Calculated properties

According to BEEF-vdW, Cu1 Se1 Tl1 (No. 129) has a hole conductivity effective mass (directional harmonic mean) of 0.571 m₀.
According to r²SCAN, As4 Ga6 In1 P3 (No. 160) (+3% biaxial strain parallel to (0001)) has an atomic volume of 23.5 Å3/atom.
At the SevenNet-l3i5+D3(BJ) (machine-learned potential) level, delafossite CuInO₂ ([1-100] axis strained by -1.5%, remaining dimensions unchanged) shows a ΔE vs. the undeformed cell of 1.597 meV per atom and a stress along the uniaxial loading direction (positive for tension) of -2.499 GPa.
At the HSE06 level, C2 Cr1 N2 W3 (No. 156) (remark: without LO-TO splitting) shows a top zone-centre optical mode of 750 1/cm.
According to HSE12s, Cu1 Ta1 (No. 166) has an average DOS within approximately ±0.2 eV of the Fermi level of 0.595 states/eV per atom and an average Fermi velocity of 6.759 10⁵ m/s.
According to PBEsol, Bi2 Ca1 Hf1 O6 (No. 146) has an elastic stiffness c33 of 113.7 GPa, an elastic stiffness c44 of 39.47 GPa, a ν_H of 0.342, a polycrystalline longitudinal sound velocity of 4.167 km s⁻¹, a polycrystalline transverse sound velocity of 2.041 km s⁻¹ and an elastic Debye temperature θ_D of 279.1 K.
At the SevenNet-0 (machine-learned potential) level, Co9 Cu5 (No. 38) shows a bulk modulus B of 168 GPa.
According to r²SCAN, Al1 Cr1 F6 (No. 225) has an atomic volume of 12.7 Å3/atom.